Relaxed structures from a DFT study of As on Si's site next to Ga on Si's site in SiO2 (P3221)

They can include metastable forms and reference structures, such as a clean host or a free molecule. Learned potentials proposed many of the starting structures, and made any amorphous part.

A periodic cell (AsGaO96Si46, charge -2), relaxed in r2SCAN:
144
Lattice="-12.2978 4.2601 0 -2.4596 -12.7802 0 7.3787 4.2601 10.8319" pbc="T T T"
Si -5.953 -10.509 0.009
As -13.679 -6.623 0.036
Si -8.523 -6.287 0.038
O -11.98 -6.179 0.552
O -2.18 -5.99 0.583
O -9.588 -1.814 0.64
O -7.049 2.558 0.61
O -4.515 -10.291 0.689
O -7.074 -5.99 0.684
O -4.66 -1.746 0.677
O -11.999 2.484 0.663
O -12.053 -2.555 1.147
O -7.113 -2.538 1.12
O -9.501 1.848 1.138
O -4.578 1.793 1.128
O -9.517 -6.805 1.197
O -4.599 -6.691 1.206
O -2.18 -2.444 1.161
Si -11.033 -6.586 1.758
Si -6.059 -6.499 1.833
Si -1.225 -6.532 1.763
Si -8.558 -2.285 1.79
Si -3.633 -2.246 1.824
Si -10.96 2.004 1.799
Si -6.043 2.025 1.763
O -2.065 -10.637 1.919
Si -3.638 -10.631 2.033
O -11.413 0.57 2.392
O -6.585 0.64 2.397
O -11.506 -7.955 2.481
O -6.602 -7.883 2.456
O -1.808 -7.843 2.473
O -9.073 -3.657 2.456
O -4.123 -3.647 2.454
O -1.783 0.714 2.509
O -10.956 -5.448 2.919
O -1.093 -5.361 2.886
O -8.433 -1.143 2.926
O -6.002 -5.405 3.024
O -3.56 -1.15 3.01
O 1.372 -1.181 3.005
O -5.978 3.113 2.957
O -3.933 -9.464 3.145
Si -0.111 -4.267 3.53
Si -7.518 -8.52 3.62
Si -2.724 -8.494 3.63
Si -10.044 -4.307 3.575
Si -5.064 -4.244 3.629
Si -7.487 -0.007 3.58
Si -9.979 4.226 3.646
Si -2.644 0.014 3.658
O -0.978 -3.05 4.133
O -11.023 -3.179 4.189
O -6.018 -3.091 4.209
O -8.44 1.107 4.25
O -8.472 -7.401 4.281
O -3.508 -7.272 4.332
O -3.607 1.098 4.361
O 1.398 1.053 4.384
O -1.754 -9.193 4.731
O -9.106 -4.906 4.749
O 0.76 -4.919 4.724
O -6.525 -0.615 4.725
O -4.139 -4.806 4.828
O -1.629 -0.591 4.764
O -9.006 3.6 4.772
O -4.113 3.65 4.775
Si -1.064 -1.982 5.345
Si -8.559 -6.262 5.425
Si 1.272 -6.315 5.352
Si -6.072 -2.006 5.415
Si -8.473 2.228 5.42
Si 1.291 2.265 5.431
Si -3.611 -6.18 5.491
Si -3.592 2.286 5.458
O -9.546 -1.869 5.924
O 0.382 -1.753 6.022
O -7.002 2.481 6.012
O -7.103 -6.011 6.07
O -4.602 -1.859 6.062
O -2.108 2.508 6.055
O 2.748 2.573 6.069
O -2.161 -5.937 6.151
O 0.286 -6.783 6.546
O -7.13 -2.526 6.5
O -2.074 -2.543 6.452
O -4.636 -6.75 6.6
O 2.816 -2.506 6.591
O -7.105 6.034 6.594
O 0.33 1.804 6.65
O -4.538 1.868 6.679
Si -6.094 -6.499 7.242
Si -3.523 -2.382 7.152
Si -8.593 -2.34 7.163
Si 1.356 -2.254 7.22
Si -6.06 1.943 7.234
Si 3.732 2.019 7.23
Si -1.133 -6.508 7.254
Si -1.145 2.023 7.258
O -3.828 -3.89 7.669
O -9.113 -3.791 7.708
O -6.504 0.522 7.743
O 0.793 -3.63 7.842
O 3.21 0.619 7.835
O -1.671 -7.901 7.87
O -1.649 0.642 7.906
O -4.174 4.903 7.886
O -3.38 -1.261 8.304
O 3.6 -5.587 8.365
O -5.963 -5.363 8.369
O 1.371 -1.128 8.384
O -6.07 3.11 8.376
O 3.788 3.086 8.446
O -1.114 3.16 8.412
O -0.98 -5.447 8.457
Si -4.938 -4.179 8.837
Si 2.333 -8.543 8.987
O -5.634 -2.78 9.042
Si -2.591 -0.07 9.018
Si 2.289 0.032 9.03
Si -5.104 4.217 9.021
Si -0.164 4.3 9.04
Si -0.059 -4.265 9.056
Ga -7.582 -0.095 9.071
O 3.658 -2.962 9.58
O 1.348 1.215 9.611
O -1.077 5.479 9.647
O 1.459 -7.376 9.677
O -1.017 -3.149 9.713
O -3.569 1.038 9.668
O -6.016 5.351 9.717
O -4.139 -4.789 10.14
O -4.146 3.558 10.144
O 5.762 3.622 10.125
O 0.913 -4.857 10.198
O -1.66 -0.652 10.207
O 0.748 3.683 10.226
O 3.179 -0.499 10.264
O -6.674 -0.706 10.494
Si 3.716 -1.952 10.789
Si -3.662 2.172 10.813
Si 1.278 2.279 10.823
Si 6.23 2.255 10.83
Si -1.141 6.625 10.792

A periodic cell (AsGaO96Si46, charge +1, net moment 1 μB), relaxed in HSEsol:
144
Lattice="-12.3311 4.2716 0 -2.4662 -12.8149 0 7.3987 4.2716 10.8366" pbc="T T T"
Si -13.474 -6.302 0.003
Si -8.566 -6.283 0.022
Si -8.564 2.26 0.015
O -4.664 -10.3 0.632
O -4.622 -1.769 0.625
O -12.048 2.595 0.618
O -12.038 -6.091 0.673
O -7.13 -6.03 0.691
O -2.207 -6.023 0.672
O -9.563 -1.78 0.677
O -7.126 2.5 0.678
O -2.2 -11.049 1.115
O -9.583 -6.848 1.135
O -4.663 -6.779 1.138
O -7.075 -2.5 1.134
O -2.15 -2.472 1.14
O -4.658 1.787 1.148
O -12.046 -2.398 1.164
O -9.593 1.821 1.182
Si -3.639 -10.778 1.776
Si -11.014 -6.59 1.811
Si -6.097 -6.524 1.818
Si -1.174 -6.531 1.782
Si -8.521 -2.297 1.795
Si -3.608 -2.234 1.783
Si -6.097 2.022 1.821
Si -11.045 2.109 1.76
O -11.612 0.655 2.311
O -8.985 -3.708 2.404
O -4.094 -3.618 2.439
O -11.573 -7.945 2.476
O -6.606 -7.893 2.481
O -1.647 -7.88 2.482
O -6.601 0.642 2.477
O -1.682 0.672 2.454
O -3.533 -9.64 2.907
O -10.884 -5.461 2.941
O -3.526 -1.111 2.938
O -5.958 -5.396 2.957
O -1.163 -5.39 2.994
O -8.439 -1.181 2.964
O 1.333 -1.148 2.993
O -6.004 3.148 2.966
Si -9.965 -4.291 3.547
Si -7.547 -8.526 3.621
Si -2.601 -8.541 3.608
Si -5.011 -4.271 3.59
As -0.201 -4.168 3.591
Si -7.527 -0.023 3.608
Si -2.632 0.053 3.591
Si -10.031 4.253 3.638
O -10.902 -3.105 4.055
O -1.225 -2.972 4.141
O -3.575 1.178 4.232
O -8.484 -7.39 4.262
O -3.518 -7.406 4.273
O -5.934 -3.135 4.252
O -8.476 1.089 4.275
O 1.365 1.101 4.299
O -1.681 -9.205 4.742
O -4.06 -4.895 4.728
O -9.075 -4.879 4.761
O 0.759 -4.634 4.838
O -6.607 -0.658 4.773
O -1.711 -0.546 4.782
O -9.106 3.584 4.766
O -4.156 3.662 4.782
Si -8.568 -6.262 5.408
Si -3.588 -6.272 5.414
Ga 1.214 -6.311 5.421
Si -6.049 -2.022 5.393
Si -1.204 -1.912 5.427
Si -8.581 2.216 5.421
Si 1.279 2.246 5.429
Si -3.648 2.276 5.411
O 0.273 -1.798 6.018
O -7.12 -6.026 6.065
O -2.13 -6.045 6.06
O -4.651 -1.748 6.116
O -9.382 -1.598 6.13
O -7.153 2.483 6.102
O -2.206 2.484 6.084
O 2.729 2.488 6.069
O -7.085 -2.585 6.523
O 2.715 -2.565 6.545
O -2.192 -2.474 6.549
O -4.671 1.766 6.541
O -4.633 -6.72 6.55
O 0.256 1.785 6.582
O -7.123 6.07 6.556
O 0.295 -6.808 6.822
Si -6.086 -6.506 7.2
Si 1.275 -2.282 7.198
Si -6.096 2.028 7.223
Si -1.193 2.007 7.241
Si 3.757 2.01 7.206
Si -1.2 -6.524 7.299
Si -8.424 -2.311 7.327
Si -3.625 -2.248 7.251
O -1.802 -7.88 7.902
O 3.221 -7.902 7.863
O -4.12 -3.634 7.883
O 0.737 -3.647 7.851
O -1.69 0.626 7.901
O 3.264 0.63 7.863
O -6.587 0.652 7.902
O -4.117 4.933 7.861
O 1.381 -1.134 8.318
O -6.01 -5.38 8.35
O -1.189 -5.364 8.423
O 3.948 -5.438 8.427
O -3.532 -1.14 8.407
O -1.129 3.116 8.406
O 3.826 3.141 8.353
O -5.978 3.158 8.362
Si 2.274 -8.546 9.019
Si -5.063 -4.273 9.022
Si -0.185 -4.266 9.026
Si 2.319 -0.013 8.995
Si -5.035 4.286 9.011
Si -7.476 0.021 9.072
Si -2.609 0 9.066
Si -0.199 4.249 9.062
O 1.371 -7.412 9.692
O 3.877 -3.163 9.712
O -5.999 -3.129 9.662
O -1.06 -3.094 9.676
O -3.551 1.125 9.722
O 1.404 1.119 9.669
O -5.965 5.407 9.69
O -1.128 5.355 9.764
O 0.77 -4.914 10.149
O 3.243 -0.668 10.14
O -4.092 3.648 10.15
O 5.704 3.638 10.137
O -4.148 -4.923 10.173
O -6.546 -0.627 10.204
O -1.693 -0.631 10.226
O 0.791 3.615 10.159
Si 1.282 -6.275 10.828
Si 3.749 -2.016 10.835
Si -3.602 2.283 10.836
Si 1.326 2.251 10.811
Si 6.239 2.284 10.803

A periodic cell (AsGaO96Si46), relaxed in HSEsol:
144
Lattice="-12.3311 4.2716 0 -2.4662 -12.8149 0 7.3987 4.2716 10.8366" pbc="T T T"
Si -13.473 -6.29 0.006
Si -8.572 -6.3 0.017
Si -3.641 -6.292 -0.001
Si -8.571 2.261 0.008
O -4.652 -1.757 0.648
O -12.075 2.584 0.647
O -4.675 -10.304 0.657
O -12.033 -6.092 0.678
O -7.135 -6.039 0.683
O -2.211 -6.01 0.691
O -9.573 -1.77 0.67
O -7.14 2.485 0.692
O -2.198 -11.039 1.123
O -9.583 -6.855 1.139
O -4.665 -6.773 1.137
O -7.103 -2.525 1.12
O -2.184 -2.475 1.131
O -4.668 1.776 1.134
O -12.054 -2.4 1.151
O -9.613 1.823 1.162
Si -3.636 -10.778 1.786
Si -11.016 -6.596 1.816
Si -6.099 -6.521 1.815
Si -1.172 -6.528 1.793
Si -8.541 -2.297 1.796
Si -3.63 -2.226 1.796
Si -6.098 2.01 1.826
Si -11.057 2.092 1.771
O -11.604 0.639 2.328
O -9.032 -3.697 2.404
O -11.573 -7.96 2.469
O -6.597 -7.891 2.484
O -1.652 -7.883 2.48
O -4.129 -3.595 2.468
O -6.589 0.639 2.505
O -1.665 0.672 2.477
O -3.535 -9.639 2.917
O -10.896 -5.479 2.95
O -8.432 -1.17 2.942
O -3.524 -1.097 2.939
O -5.975 -5.39 2.951
O -1.159 -5.39 2.999
O 1.34 -1.161 3.002
O -5.996 3.152 2.958
Si -7.544 -8.523 3.62
Si -2.596 -8.541 3.613
Si -10.021 -4.267 3.557
Si -5.045 -4.263 3.614
As -0.173 -4.197 3.626
Si -7.519 -0.044 3.634
Si -2.622 0.05 3.606
Si -10.02 4.24 3.64
O -10.995 -3.119 4.047
O -1.205 -2.984 4.15
O -3.564 1.177 4.246
O -8.477 -7.383 4.257
O -3.516 -7.413 4.281
O -5.98 -3.162 4.307
O -8.467 1.083 4.281
O 1.381 1.09 4.306
O -1.679 -9.217 4.74
O -9.103 -4.875 4.748
O -4.076 -4.906 4.727
O -6.588 -0.677 4.782
O -1.707 -0.562 4.793
O -9.084 3.576 4.76
O -4.157 3.66 4.782
O 0.776 -4.645 4.869
Si -3.596 -6.275 5.419
Si -8.577 -6.243 5.395
Si -1.183 -1.928 5.432
Si -8.566 2.207 5.425
Si 1.289 2.241 5.431
Si -3.646 2.279 5.42
Ga 1.391 -6.317 5.468
Si -6.048 -2.033 5.453
O -4.572 -1.757 6.038
O 0.295 -1.79 6.014
O -9.305 -1.671 6.042
O -7.128 -6.007 6.056
O -2.153 -6.036 6.075
O -7.134 2.474 6.096
O -2.2 2.49 6.086
O 2.731 2.485 6.08
O -4.654 -6.732 6.542
O -7.119 6.063 6.544
O -2.15 -2.486 6.576
O 2.735 -2.539 6.564
O -4.659 1.774 6.56
O 0.259 1.779 6.579
O -6.954 -2.529 6.684
O 0.289 -6.837 6.757
Si -6.102 -6.492 7.194
Si 1.29 -2.274 7.202
Si -8.45 -2.246 7.241
Si -3.61 -2.248 7.227
Si -6.094 2.018 7.235
Si -1.186 2.009 7.241
Si 3.773 2.026 7.213
Si -1.169 -6.537 7.268
O -1.794 -7.881 7.897
O -9.061 -3.611 7.856
O -4.122 -3.621 7.874
O 0.743 -3.624 7.868
O -1.683 0.63 7.904
O 3.283 0.646 7.879
O -6.576 0.65 7.918
O -4.143 4.948 7.856
O 1.386 -1.114 8.315
O 3.86 3.159 8.348
O -6.004 -5.377 8.351
O -1.157 -5.382 8.407
O -3.536 -1.13 8.379
O -1.124 3.119 8.402
O -5.99 3.163 8.362
O 3.959 -5.458 8.462
Si 2.322 -8.511 8.987
Si -5.062 -4.261 9.014
Si -0.175 -4.275 9.023
Si 2.33 -0.004 8.998
Si -5.049 4.292 9.009
Si -7.481 -0.011 9.071
Si -2.612 -0.005 9.056
Si -0.194 4.258 9.054
O 1.39 -7.408 9.685
O 3.897 -3.163 9.72
O -5.987 -3.133 9.687
O -1.071 -3.119 9.682
O -3.548 1.123 9.717
O 1.411 1.127 9.67
O -5.976 5.407 9.701
O -1.13 5.358 9.755
O 3.245 -0.669 10.144
O -4.095 3.647 10.135
O 5.71 3.646 10.139
O -4.135 -4.921 10.155
O 0.773 -4.912 10.159
O -1.701 -0.651 10.213
O -6.524 -0.607 10.222
O 0.777 3.617 10.166
Si 1.285 -6.281 10.822
Si -3.608 2.283 10.829
Si 1.308 2.251 10.817
Si 6.219 2.29 10.808

A periodic cell (AsGaO96Si46, charge -2), relaxed in HSEsol:
144
Lattice="-12.3311 4.2716 0 -2.4662 -12.8149 0 7.3987 4.2716 10.8366" pbc="T T T"
Si -5.972 -10.545 0.01
As -13.727 -6.652 0.039
Si -8.553 -6.319 0.036
Si -1.164 -2.026 0.003
O -12.055 -6.216 0.581
O -2.223 -6.01 0.611
O -7.097 2.545 0.631
O -4.554 -10.314 0.711
O -7.131 -6.01 0.717
O -9.653 -1.828 0.67
O -4.712 -1.767 0.704
O -12.072 2.494 0.698
O -12.123 -2.562 1.114
O -7.172 -2.54 1.089
O -2.225 -2.445 1.135
O -4.617 1.808 1.101
O -9.565 1.866 1.101
O -9.578 -6.826 1.161
O -4.649 -6.697 1.186
Si -11.072 -6.598 1.754
Si -6.088 -6.497 1.84
Si -1.238 -6.541 1.76
Si -8.592 -2.275 1.791
Si -3.655 -2.239 1.825
Si -11 2.025 1.797
Si -6.063 2.043 1.761
O -2.092 -10.637 1.893
Si -3.656 -10.631 2.036
O -11.433 0.6 2.407
O -6.584 0.673 2.428
O -11.519 -7.951 2.508
O -6.61 -7.867 2.492
O -1.806 -7.839 2.493
O -9.087 -3.629 2.49
O -4.127 -3.622 2.489
O -1.785 0.761 2.536
O -10.956 -5.443 2.883
O -1.066 -5.361 2.857
O -8.428 -1.117 2.896
O -5.972 3.151 2.925
O -6 -5.39 3.006
O 1.4 -1.164 2.984
O -3.548 -1.123 2.98
O -3.93 -9.46 3.137
Si -0.087 -4.287 3.524
Si -7.522 -8.547 3.625
Si -2.713 -8.518 3.632
Si -10.053 -4.324 3.574
Si -5.064 -4.252 3.639
Si -7.489 -0.004 3.581
Si -9.988 4.235 3.644
Si -2.63 0.015 3.656
O -11.037 -3.229 4.218
O -6.017 -3.122 4.247
O -0.95 -3.095 4.162
O -8.469 -7.455 4.324
O -8.439 1.089 4.272
O -3.475 -7.313 4.372
O 1.428 1.04 4.392
O -3.589 1.061 4.403
O -1.749 -9.253 4.703
O -9.118 -4.959 4.721
O 0.786 -4.975 4.684
O -6.539 -0.646 4.706
O -1.605 -0.628 4.718
O -4.113 3.613 4.745
O -4.141 -4.849 4.811
O -9.028 3.578 4.752
Si 1.267 -6.355 5.349
Si -1.071 -2.005 5.341
Si -8.59 -6.295 5.433
Si -6.098 -2.02 5.424
Si -8.506 2.22 5.421
Si 1.285 2.252 5.425
Si -3.628 -6.207 5.501
Si -3.609 2.27 5.464
O -9.601 -1.896 5.948
O 0.352 -1.769 6.049
O -7.054 2.482 6.038
O -7.157 -6.03 6.106
O -4.646 -1.862 6.089
O -2.146 2.508 6.086
O 2.72 2.567 6.093
O -2.206 -5.948 6.199
O -2.118 -2.532 6.419
O 0.248 -6.787 6.517
O -7.173 -2.513 6.494
O -4.686 -6.76 6.578
O 2.793 -2.509 6.567
O 0.297 1.799 6.615
O -7.159 6.066 6.577
O -4.586 1.879 6.66
Si -3.543 -2.372 7.15
Si -8.624 -2.333 7.169
Si 1.354 -2.248 7.222
Si -6.09 1.967 7.242
Si 3.728 2.043 7.234
Si -6.12 -6.496 7.251
Si -1.144 -6.508 7.261
Si -1.153 2.036 7.258
O -3.833 -3.872 7.674
O -9.124 -3.776 7.734
O -6.523 0.565 7.785
O -1.659 -7.892 7.899
O 0.807 -3.61 7.869
O -1.65 0.671 7.933
O 3.229 0.654 7.865
O -4.176 4.955 7.923
O 3.623 -5.574 8.347
O -3.371 -1.246 8.284
O -0.954 -5.441 8.442
O -5.955 -5.348 8.351
O 1.403 -1.11 8.362
O 3.808 3.126 8.423
O -6.069 3.154 8.352
O -1.08 3.183 8.388
Si -4.927 -4.185 8.841
Si 2.354 -8.566 8.991
Si -2.582 -0.074 9.019
Si 2.309 0.035 9.034
Si -5.1 4.23 9.027
Si -0.144 4.31 9.043
Si -0.037 -4.276 9.061
O -5.611 -2.795 9.087
Ga -7.599 -0.094 9.079
O 3.684 -2.986 9.607
O 1.367 1.198 9.632
O 1.497 -7.413 9.706
O -0.989 -3.18 9.742
O -3.554 1.011 9.697
O -1.059 5.466 9.67
O -6.005 5.335 9.76
O -4.126 -4.832 10.113
O -4.145 3.528 10.116
O 5.781 3.591 10.101
O 0.931 -4.895 10.181
O -1.652 -0.687 10.182
O 0.76 3.666 10.211
O 3.189 -0.522 10.253
O -6.702 -0.747 10.475
Si 3.712 -1.966 10.798
Si -3.682 2.158 10.815
Si 1.268 2.269 10.827
Si -1.149 6.626 10.79
